First-principles data

- the transition state for diffusion of O into the Al-terminated γ-TiAl(110) surface, indices of the four-atom cell, 1.5 O atoms/nm², between its most stable site on the surface and that up to 2.15 Å deep: rev-vdW-DF2 z(O) − z(top atoms of clean surface) -1.74 angstrom, minimum O–Al interatomic distance 1.82 angstrom, minimum O–Ti interatomic distance 1.89 angstrom, q$_{Bader}$(O) -1.59 e
- single O-for-Co substitution 0.1 Å under the mixed Co–Si termination of CoSi(100), O moves off-site on relaxation: rev-vdW-DF2 z(O) − z(top atoms of clean surface) 0.96 angstrom, O displacement from the ideal lattice site 1.80 angstrom, minimum O–Si interatomic distance 1.71 angstrom, q$_{Bader}$(O) -1.55 e, maximum host-atom displacement 0.35 angstrom
- subsurface interstitial O under the Ni-terminated δ-Ni2Si(100) surface, axes b < a < c, the most weakly bound atom of an adsorbed layer of 5.7 O atoms/nm² (3 per cell), with the others left on the surface, most stable site up to 2.15 Å deep: rev-vdW-DF2 z(O) − z(top atoms of clean surface) -0.55 angstrom, minimum O–Si interatomic distance 1.67 angstrom, minimum O–Ni interatomic distance 1.86 angstrom, distance between O and its nearest O neighbour in the adsorbed layer 2.64 angstrom, q$_{Bader}$(O) -1.28 e
- O in place of one Si atom in the top plane of the Ru/Si-terminated CsCl-type RuSi(110) surface, O relaxes off the site: rev-vdW-DF2 (remark: metastable, as the impurity lies lower away from the site) z(O) − z(top atoms of clean surface) 0.63 angstrom, O displacement from the ideal lattice site 1.74 angstrom, minimum O–Si interatomic distance 1.66 angstrom, q$_{Bader}$(O) -1.30 e, maximum host-atom displacement 0.33 angstrom
- O_Si in TaSi$_{2}$(10$\bar{1}$2) (Si termination, depth 4.2 Å), O moves off-site on relaxation: rev-vdW-DF2 z(O) − z(top atoms of clean surface) -3.14 angstrom, O displacement from the ideal lattice site 1.26 angstrom, minimum O–Si interatomic distance 1.80 angstrom, minimum O–Ta interatomic distance 2.01 angstrom, q$_{Bader}$(O) -1.37 e, maximum host-atom displacement 0.20 angstrom
- substitutional O at a site 3.7 Å below the Cu(110) surface, O moves off-site on relaxation: rev-vdW-DF2 z(O) − z(top atoms of clean surface) -2.94 angstrom, O displacement from the ideal lattice site 0.97 angstrom, minimum O–Cu interatomic distance 2.02 angstrom, q$_{Bader}$(O) -0.97 e, maximum host-atom displacement 0.19 angstrom
- interstitial oxygen just below the silicon-terminated (111) surface of NiSi$_{2}$, most stable subsurface site at depths of 2.58 to 5.16 Å, 2.0 O per nm²: rev-vdW-DF2 (remark: a whole plane shifted sideways, so it may depend on the slab's size) z(O) − z(top atoms of clean surface) -4.95 angstrom, minimum O–Si interatomic distance 1.69 angstrom, minimum O–Ni interatomic distance 1.90 angstrom, q$_{Bader}$(O) -1.57 e
- single O-for-Al substitution 2.2 Å under the mixed Al–Rh termination of RhAl(110), O moves off-site on relaxation: rev-vdW-DF2 (remark: metastable, as the impurity lies over 1 eV lower away from the site) z(O) − z(top atoms of clean surface) -2.08 angstrom, O displacement from the ideal lattice site 1.35 angstrom, minimum O–Al interatomic distance 1.82 angstrom, minimum O–Rh interatomic distance 2.02 angstrom, q$_{Bader}$(O) -1.10 e, maximum host-atom displacement 0.18 angstrom
- O in place of one Si atom 4.1 Å below the Si-terminated NbSi2(10-12) surface, O relaxes off the site: rev-vdW-DF2 z(O) − z(top atoms of clean surface) -3.16 angstrom, O displacement from the ideal lattice site 1.24 angstrom, minimum O–Si interatomic distance 1.79 angstrom, minimum O–Nb interatomic distance 2.02 angstrom, q$_{Bader}$(O) -1.37 e, maximum host-atom displacement 0.21 angstrom
- substitutional O at a site 2.2 Å below the Rh(111) surface, O moves off-site on relaxation: rev-vdW-DF2 z(O) − z(top atoms of clean surface) -0.92 angstrom, O displacement from the ideal lattice site 1.24 angstrom, minimum O–Rh interatomic distance 1.94 angstrom, q$_{Bader}$(O) -0.73 e, maximum host-atom displacement 0.13 angstrom
- O_Ti defect at a depth of 4.5 Å in Si-terminated C49-TiSi$_{2}$(021), axes a < c < b, O relaxes off the site: rev-vdW-DF2 (remark: the real surface would probably be partly covered by its own adatoms) z(O) − z(top atoms of clean surface) -4.09 angstrom, O displacement from the ideal lattice site 1.30 angstrom, minimum O–Si interatomic distance 1.79 angstrom, q$_{Bader}$(O) -1.71 e, maximum host-atom displacement 0.62 angstrom
- transition state for inward diffusion of O at CoAl(110) with mixed Al/Co termination, 1.5 O atoms per nm², between the lowest-energy site up to 2.15 Å below the surface and the lowest-energy site 2.15–4.3 Å below it: rev-vdW-DF2 z(O) − z(top atoms of clean surface) -1.99 angstrom, minimum O–Co interatomic distance 1.82 angstrom, minimum O–Al interatomic distance 1.98 angstrom, q$_{Bader}$(O) -1.60 e